Calculated properties

Compound & Space group & Theory & Result \\
\hline
Ti$_3$NbN$_4$ & Pm$\bar{3}$m, no. 221 & r2SCAN & atomic volume 9.8 Å³/atom \\
dehydroxylated pyrophyllite (Al$_2$Si$_4$O$_{11}$) & P$\bar{1}$, no. 2 & TASK & computed TASK lowest direct band gap minus fundamental band gap 0.00 eV \\